| formula | symmetry | system | method | remark | result |
|---|---|---|---|---|---|
| GaFeGe | F-43m, No. 216 | - | SevenNet-l3i5 (machine-learned potential) | - | E_form 0.0 eV per atom |
| Nb2PbO6 | C2/m, No. 12 | -1.5% biaxial strain in the (001) plane | DFT-HSE06 | - | calculated bandgap energy 3.9 eV |
| CoMn2Ge | F-43m, No. 216 | -1% biaxial strain in the (001) plane | DFT-HSE06 | doubtful: the run may have ended in a false, metastable or unconverged electronic or spin state | lowest optical phonon frequency at Γ (imaginary shown as negative) 148.8 1/cm |
| Zn2Co3Ta | P4/mmm, No. 123 | - | DFT (LDA) | - | net magnetization 0.0 μB/atom |